Calculated properties

1. amorphous ternary oxide containing indium and zinc in a mole ratio of 1 to 5, O atom (bonded to 4 Zn; 3.31 Å from the defect) at interstitial H (charge -1; as H on metal; nearest metals In at 1.8 Å, Zn at 1.8 Å, Zn at 2.8 Å, Zn at 2.9 Å and Zn at 3.0 Å): r²SCAN (remark: not checked against measurements; a learned potential made the glass; usually not the lowest form at this charge; without the cell's charged background, about 0.2 eV higher per unit of positive charge; with the core hole its sign may differ) initial-state O 1s core-level binding energy shift relative to the O average in the defect-free film 0.02 eV, initial-state O 1s core-level binding energy shift relative to the same atom in the defect-free structure -0.01 eV
2. gaseous CHCl, name: chloromethylene: binary-encounter-Bethe (BEB) theory on G0W0 levels//ωB97X-D3(BJ) (remark: not checked against measurements; a ground state's spin is unsure) total ionization cross section at an incident electron energy of 10 eV 0.0201 Å², total ionization cross section at an incident electron energy of 12 eV 0.293 Å², total ionization cross section at an incident electron energy of 15 eV 0.847 Å², total ionization cross section at an incident electron energy of 20 eV 2.16 Å², total ionization cross section at an incident electron energy of 30 eV 4.02 Å², total ionization cross section at an incident electron energy of 50 eV 5.52 Å²
3. B1 SrO with 4 substitutional Ba on the Sr sublattice per 16-formula-unit supercell, single stress-free SQS cell, P1, axes a_pc ≤ b_pc ≤ c_pc: PBEsol (remark: the same calculation in r2SCAN+rVV10 missed its lab check) frequency of the a-polarised soft phonon 75 cm⁻¹, soft-mode frequency along the b axis 143 cm⁻¹, frequency of the c-polarised soft phonon 143 cm⁻¹, soft-mode dielectric strength normalised to the sum over all polar phonons (E ∥ a) 0.10, ratio of the soft-mode dielectric strength to the ionic permittivity along b 0.18, relative contribution of the soft mode to the lattice dielectric constant along c 0.46
4. α-quartz silicon dioxide in P3_221, no. 154, substitutional S impurity at the O site neighboring an O self-interstitial, charge -1, spin 1/2, about C1 symmetry, nucleus: O with 2 Si at 1.61 to 1.62 Å, 2.8 Å from the atom with the most spin: DD-PBE0 on HSE06 geometries (remark: this charge is never the stable one) isotropic hyperfine parameter a for ¹⁷O -6.06 MHz, ¹⁷O anisotropic HFCC A_aniso (A∥ = A_iso + 2A_aniso) -2.42 MHz, oxygen-17 quadrupole coupling constant (QCC) -6.14 MHz, site spin magnetisation (Voronoi-cell integration) 0.017 electrons
5. bare α-Al2O3(0001), C atom (in C9H24HfN3; bonded to 3 H and N; one of 3 alike) of the adsorbed product of the step Hf(NEtMe)4 → Hf(NEtMe)3* + NEtMe*, coverage 0.73 per nm²: PBEsol ΔSCF on r²SCAN+rVV10 geometries (remark: not checked against measurements; the product may have lower forms) core-level shift of C 1s, referenced to C bonded to 3 H and N in isolated Hf(NEtMe)4, mean of 4 such atoms -0.38 eV
6. the reaction Ru(cymene)(chd)* → Ru(cymene)* + chd* on Ru(10-15) precovered with 0.6 cymene per nm², 1.69 nm² cell, chd: 1,3-cyclohexadiene, cymene: p-cymene: optB88-vdW//rev-vdW-DF2 (remark: the same calculation in rev-vdW-DF2 missed its lab check on clean surfaces' barriers; the barrier may be far too high, as the path may not begin at the reactant's lowest pose; the layer rearranges into a higher form than its reference, and a lower one may exist; close to its periodic image, so may depend on the cell's size; the search may have missed a lower arrangement of the layer) apparent activation energy relative to the gas-phase reactant -4.06 eV, TS energy shift, covered minus clean surface, gas-referenced 1.06 eV
7. cubic Y2O3 in Ia-3, Al on Y's site next to Ge on Y's site, charge +1, on the Y site with 6 O at 2.28 Å and the Y site with 6 O at 2.25 to 2.33 Å: r²SCAN (remark: such values missed their lab check) initial-state O 1s BE shift vs. pristine bulk (one atom, 3.4 Å from defect center) -0.21 eV, initial-state O 1s BE shift vs. pristine bulk (one atom, 3.5 Å from defect center) 0.12 eV, initial-state O 1s BE shift vs. pristine bulk (one atom, 3.7 Å from defect center) 0.26 eV, initial-state O 1s BE shift vs. pristine bulk (one atom, 3.8 Å from defect center) 1.16 eV
8. amorphous ZnSnO3, reaction Zn-O + H2O → Zn-OH + H-O of one molecule with one Zn-O bond, at one 2 Å bond picked for a low transition state, with the attacked Zn bonded to 4 O, and the leaving O to 2 Zn and 1 Sn at angles of 97° and 125° to the bond: rev-vdW-DF2 on r²SCAN+rVV10 geometries (remark: not checked against measurements; a learned potential made the glass; other bonds change too; the search is unsure in glasses with a metal; includes a lasting rearrangement of the glass) energy of the unreacted molecule adjacent to the bond vs. the isolated molecule and guest-free glass -0.05 eV